First-principles data

entrance-channel complex of the gas-phase Al(CH3)3 + HOSiH2OSiH2OH → Al(OSiH2OSiH2OH)(CH3)2 + CH4 reaction, singlet; second reactant: a molecular model of a pair of neighbouring silanols; surface modeled: silica by ωB97X-D3(BJ) -> H–C separation for the bond created by the reaction 3.03 Å, bond order (Mayer) of the H–C bond formed on going from reactants to products 0.00
non-crystalline InGaZnO4, O atom (bonded to 1 In, 1 Ga and 2 Zn; 3.27 Å from the defect) at an O vacancy holding one H (charge -1; as H on metal; the missing O was bonded to 1 In, 1 Ga and 2 Zn; nearest metals Zn at 1.9 Å, Zn at 2.1 Å, In at 2.7 Å, Ga at 2.7 Å and Zn at 3.1 Å) by r2SCAN (remark: such values missed their lab check; a learned potential made the glass; metals trap two of the electrons, and in HSE06 such forms are almost never as stable as charge +1) -> ¹⁷O quadrupolar coupling constant C_Q 2.17 MHz, asymmetry parameter of the nuclear quadrupole interaction 0.46
bond scission of adsorbed CF3C(O)O that gives CF3CO* and O* on ruthenium (0001) by rev-vdW-DF2 (remark: not checked against measurements) -> ΔE_rxn (species adsorbed separately) -0.43 eV
a-In–Ga–Zn–O with cation ratio In:Ga:Zn = 1:2:1, Ga atom (bonded to 5 O; 3.86 Å from the defect) at an O vacancy holding two H (charge +2; as one H on metal and a hydroxyl; the missing O was bonded to 2 In, 1 Ga and 1 Zn; nearest metals Zn at 2.0 Å, Ga at 2.1 Å, In at 2.5 Å, In at 2.9 Å and Ga at 3.2 Å) by r2SCAN (remark: such values missed their lab check; a learned potential made the glass) -> C_Q(⁷¹Ga) -12.2 MHz, asymmetry parameter of the nuclear quadrupole interaction 0.41
3-cation-layer brookite TiO2(210) slab in vacuum, Miller indices referred to a 9.2 × 5.4 × 5.1 Å cell, clean surface by one-shot HSE06 on r²SCAN+rVV10 orbitals and geometries (remark: not checked against measurements; the k-mesh can miss a band edge) -> ionization energy averaged over both surfaces 8.35 eV
Mo(PF3)6 (g) + 18 HCOOH (g) = Mo (s) + 18 CO2 (g) + 6 PH3 (g) + 18 HF (g) by RPBE//rev-vdW-DF2 (remark: this method missed its lab check, putting depositions too far uphill) -> reaction energy without zero-point or thermal corrections 5.83 eV, reaction free energy ΔG(T = 200 °C, pi = 1 bar for each gas) -11.39 eV, reaction free energy ΔG(T = 300 °C, pi = 1 bar for each gas) -14.49 eV, reaction free energy ΔG(T = 400 °C, pi = 1 bar for each gas) -17.61 eV
gas-phase dissociative ionization e⁻ + SiH2(NEtMe) → SiH2 + NEtMe⁺ (rearranged) + 2 e⁻ by B2GP-PLYP-D3(BJ)//ωB97X-D3(BJ) (remark: not checked against measurements) -> thermodynamic energy threshold E_thr at 0 K 8.19 eV
magnesium aluminum oxide spinel in Fd-3m, Ge-on-Mg substitution by DD-RSH-CAM (remark: a further charge may be stable) -> most positive stable charge 2 e, lowest thermodynamically stable charge state 0.00 e
hydrogen-passivated silicon (001) surface with 2×1 periodicity, reaction SiHSiH3(g) + H* → SiH2(SiH3)* (insertion in a surface bond) at a surface Ge atom next to Ge, in-plane supercell area 2.36 nm² by ωB97M-V//r²SCAN+rVV10 (remark: not checked against measurements; a structure isn't fully relaxed) -> reaction energy from separated reactants to product -2.93 eV
one NH3 molecule on free-standing monolayer h-BN with a ten-atom hole (two fused rings) whose 8 rim atoms each carry one H, the relaxed defect's two sides differ, and one is called the upper by r²SCAN+rVV10 (remark: r2SCAN+rVV10 missed its lab check on the few such cases measured; a lower path may be missing) -> barrier to pass through the sheet from its physisorption well on the upper side 0.272 eV
charge-compensated Mn-doped tetragonal Hf0.5Zr0.5O2 (P42/nmc) with Mn on 9.38% of cation sites and vacancies on 4.69% of O sites, cell and ions relaxed to zero stress, single Zr15Hf14Mn3O61 SQS cell by r²SCAN+rVV10 (remark: the tetragonal cell is distorted, and is tetragonal only on average) -> mass density 7.842 g/cc, ω_eff of the polar phonons 249 cm-1
Mo2N in I41/amd, randomly placed O atoms on N sites, 6.2 per 100 lattice sites, or 19% of the N sites by PBEsol (remark: the perfect host distorts too; even the perfect host changes shape in PBEsol, so it may not keep this structure) -> typical nearest-neighbour O–O separation 4.03 Å, typical distance d(O–N) to the closest N atom 2.76 Å, typical distance d(O–Mo) to the closest Mo atom 2.11 Å, typical nearest-neighbour N–N separation 2.82 Å, typical distance d(N–Mo) to the closest Mo atom 2.07 Å, typical nearest-neighbour Mo–Mo separation 2.74 Å
L12 Al3Sc Σ5 (210)[001] symmetric tilt boundary with Mn replacing Al, 0.89 solute atoms/nm² by LDA -> Mn impurity moment 2.28 μB
gas-phase dissociative ionization e⁻ + GeMe3(dmae) → GeMe2(dmae)⁺ + CH3 + 2 e⁻, dmae: 2-dimethylaminoethoxo by B2GP-PLYP-D3(BJ)//ωB97X-D3(BJ) (remark: not checked against measurements) -> thermodynamic energy threshold E_thr at 0 K 7.64 eV
R3m InGaZnO4 with 2.78% of the O atoms replaced by F (1.4×10²¹ cm⁻³), crystal with Ga and Zn in separate layers, periodic array of neutral dopants, site beside 1 Ga and 3 Zn, at the undoped r2SCAN lattice, site symmetry m, no spin-orbit coupling by r2SCAN (remark: not checked against measurements; another form is close in energy, and other methods may prefer it) -> height of the Fermi level above the conduction band bottom in the undoped crystal with the same free-electron density and a uniform neutralising background 1.344 eV
amorphous SiO2 with a methylated surface, used as a model of SiOCH, having 2.8 Si-CH3 and 1.4 OH per square nanometer, (3-aminopropyl)triethoxysilane adsorbed, in-plane cell area 1.45 nm² by transition-state theory on HSE06-D3(BJ)//r²SCAN+rVV10 (remark: not checked against measurements; one patch of a glass that a learned potential made; the slab may have a lower form) -> Arrhenius desorption activation energy of the intact molecule at 250 °C 1.42 eV, decadic logarithm of the molecular desorption rate constant in s⁻¹ at 150 °C 4.0, decadic logarithm of the molecular desorption rate constant in s⁻¹ at 250 °C 7.2, decadic logarithm of the molecular desorption rate constant in s⁻¹ at 350 °C 9.4, decadic logarithm of the molecular desorption rate constant in s⁻¹ at 450 °C 11.0
gas-phase dissociation Sb(NMe2)⁻ → Sb⁻ + NMe2 by ωB97M-V//ωB97X-D3(BJ) (remark: not checked against measurements) -> dissociation energy at 0 K 1.87 eV
amorphous In-Ga-Zn oxide (In:Ga:Zn = 2:1:3), O atom (bonded to 2 In and 2 Zn; 3.65 Å from the defect) at an O vacancy (charge +2; the missing O was bonded to 1 In, 1 Ga and 2 Zn; nearest metals Zn at 2.1 Å, Zn at 2.1 Å, In at 2.4 Å, Ga at 2.6 Å and In at 3.0 Å) by r2SCAN (remark: such values missed their lab check; a learned potential made the glass) -> ¹⁷O quadrupolar coupling constant C_Q -3.35 MHz, asymmetry parameter of the nuclear quadrupole interaction 0.47
TiI(ads) + H(ads) → Ti(ads) + HI(ads) on Al-terminated Al3Ti(110) by harmonic transition-state theory on rev-vdW-DF2 (remark: this method missed its lab check on barriers) -> log10 kb (s⁻¹ per site, unit coverages) at 300 °C 12.3
a-In–Ga–Zn–O with cation ratio In:Ga:Zn = 1:4:1, Ga atom (bonded to 5 O; 2.45 Å from the defect) at interstitial H (charge -1; as H on metal; nearest metals Ga at 1.6 Å, Ga at 2.5 Å, In at 2.7 Å, Ga at 2.9 Å and Ga at 3.4 Å) by r2SCAN (remark: not checked against measurements; a learned potential made the glass; usually not the lowest form at this charge; without the cell's charged background, about 0.2 eV higher per unit of positive charge; with the core hole its sign may differ) -> Ga 1s XPS binding energy shift (initial-state approximation) referenced to the mean of all Ga sites in the defect-free film -0.05 eV, initial-state contribution to the Ga 1s binding energy shift, referenced to the same atom with no defect present -0.24 eV
gas-phase dissociative electron attachment e⁻ + Ti(iPr)Cl3 → TiCl3⁻ + iPr by r²SCAN-D4//ωB97X-D3(BJ) (remark: not checked against measurements) -> thermodynamic energy threshold E_thr at 0 K 0.21 eV
molybdenum–rhenium neutral-atom pair in isolation, CM-frame energies, classical scattering off the repulsive wall of the lowest electronic state found by scalar-relativistic PBE0 (remark: not checked against measurements) -> MTCS at 100 eV 4.67 Å², MTCS at 300 eV 3.21 Å², MTCS at 1000 eV 1.93 Å², MTCS at 3000 eV 1.08 Å²
unsupported (100) nanosheet comprising 6 cationic layers of orthorhombic Pca21-ZrO2, P ∥ c, 4 H2O(ads) per face, 26 Å² cell by r²SCAN+rVV10 (remark: the same calculation in HSE06 missed its lab check; some molecules are loosely bound and turn easily; sensitive to the arrangement of H; the k-mesh can miss a band edge) -> depth of the bulk valence band maximum below the higher of the two surface vacuum levels 7.27 eV, ionization energy from the bulk VBM at the surface with the lower vacuum level 5.71 eV
amorphous oxide of In and Zn in the atomic ratio 1:3, O atom (bonded to 1 In and 3 Zn at 1.91 to 2.16 Å) (the 2nd highest in coupling of 3 such), quenched structure 4, no defects by r2SCAN (remark: such values missed their lab check; a learned potential made the glass) -> ¹⁷O quadrupolar coupling constant C_Q 1.39 MHz, asymmetry parameter of the nuclear quadrupole interaction 0.21
the reaction Zr(CH3)* → Zr* + CH3* on Si-terminated ZrSi2(021) (axes c < a < b) by optB88-vdW//rev-vdW-DF2 (remark: this method puts whole depositions too far uphill) -> ΔE_rxn (species adsorbed separately) -0.42 eV
amorphous HfO2 with 6.7 OH/nm², reaction O-[C3H9Si]* + Hf(NMe2)4 → O-Hf(NMe2)3* + [C3H9Si]NMe2 (Hf(NMe2)4 = tetrakis(dimethylamido)hafnium) at a full inhibitor layer of chlorotrimethylsilane (bound by SiMe3Cl + H* → SiC3H9* + HCl; 2.5 per nm²), less one molecule per cell,, 1.19 nm² supercell, gas pressure 10 Pa by transition-state theory on optB88-vdW//r²SCAN+rVV10 (remark: not checked against measurements; from a constrained structure, not a true saddle; one patch of a glass that a learned potential made; other bonds change too; with estimated vibrations) -> log₁₀ of the net reaction rate per surface site (s⁻¹) at 150 °C, side reactions ignored -5.5, log₁₀ of the net reaction rate per surface site (s⁻¹) at 250 °C, side reactions ignored -5.7, log₁₀ of the net reaction rate per surface site (s⁻¹) at 350 °C, side reactions ignored -6.0
N2H4(ads) → 2 NH2(ads) on Ir(111) by optB88-vdW//rev-vdW-DF2 (remark: not checked against measurements) -> ΔE_rxn (species adsorbed separately) -1.18 eV
4-layer stack of H-MoTe2 in AbA CaC AcA CaC stacking, stacking order: bottom → top, anions: uppercase by optB86b-vdW (remark: not checked against measurements) -> ΔV (electrostatic potential averaged over atomic sites, layer 2 − layer 1, counted from the bottom) 61.9 mV, ΔV (electrostatic potential averaged over atomic sites, layer 3 − layer 2, counted from the bottom) 1.9 mV, ΔV (electrostatic potential averaged over atomic sites, layer 4 − layer 3, counted from the bottom) -9.0 mV
freestanding Hf0.5Zr0.5O2 membrane with (100) faces and 6 cation layers, derived from the monoclinic P21/c polymorph, Hf and Zr on alternating planes, each surface covered with 4 H2O per 27 Å² cell by HSE06 on r²SCAN+rVV10 geometries (remark: not checked against measurements; some molecules are loosely bound and turn easily; sensitive to the arrangement of H) -> abs(E_vac(top face) − E_vac(bottom face)) 0.08 eV, IE shift vs. bare film (from bulk Ev, avg. of both faces) -0.04 eV
vdW heterobilayer (top layer SnSe2, bottom layer ZrSe2, 0° twist, AbC BcA stacking), stacking sequence read from the bottom up, capital letters denote anions, lattice-matched by strain by r²SCAN+rVV10 (remark: not checked against measurements) -> relative stacking energy (AbC AbC taken as zero) 16.49 meV per unit cell, perpendicular distance between facing atomic planes of neighbouring layers 3.198 Å, electrostatic potential offset between vacuum plateaus (top minus bottom) -63.3 mV, interlayer shear mode (SM) frequency for rigid layers 11.9 cm-1, layer-breathing mode (LBM) frequency for rigid layers 28.3 cm-1, interlayer charge transfer (electrons moved from the lower to the upper layer) 1.93 ×10¹² cm⁻²
Hf2Ni3Si4 in Cmce, r2SCAN-relaxed structure, a < c < b by r²SCAN+SOC + Boltzmann transport with a constant mean free path (remark: the same calculation in r2SCAN missed its lab check; so anisotropic that a polycrystal's value can lie far from the mean) -> apparent carrier concentration from the magnitude of the mean Hall coefficient at 295 K 2.04 ×10²² cm⁻³, Hall mobility per nm of mean free path at 295 K 1.50 cm²/Vs
gas-phase reaction cyclo[C(CH3)(SiH3)CHCHCHCH] → cyclo[C(CH2)CHCHCHCH] + SiH4 by rev-vdW-DF2//PBE0-D3(BJ) (remark: not checked against measurements) -> heat of reaction, ΔH, at 298 K 103.6 kJ mol⁻¹